DFT results

According to HSE06, tetragonal SrPd2GaP (space group No. 107) has a formation energy of -0.92 eV/atom.